[harmonic transition-state theory on r²SCAN+rVV10//rev-vdW-DF2] RuO4(ads) → RuO3(ads) + O(ads) on Ru(10-15) at a H precoverage of 14.8 nm⁻², 1.35 nm² cell (remark: the same calculation in rev-vdW-DF2 missed its lab check on clean surfaces' barriers; the layer has a lower arrangement that the search missed; may be too fast, as any rise to the separated fragments isn't counted; further bonds break past the saddle): log10(reaction probability per collision from the gas) at 300 °C, site blocking by the layer ignored = 0.0
[harmonic transition-state theory on rev-vdW-DF2] SiH4(ads) → SiH3(ads) + H(ads) on Mo(321) at a Si precoverage of 5.4 nm⁻², 1.11 nm² cell (remark: this method missed its lab check on clean surfaces' barriers): common logarithm of the reaction probability per molecule striking the surface from the gas at 300 °C = 0.0